## Al4PSb3 [Cm, No. 8], Te_Sb center (site 3 of 3), 8.33% Te
PBEsol results
unit-cell parameter a: 15.59 Å
lattice constant b: 4.278 Å
lattice parameter c: 7.275 Å
average distance from the impurity site to the 4 nearest atoms: 2.740 Å
volume change per atom: 0.174 %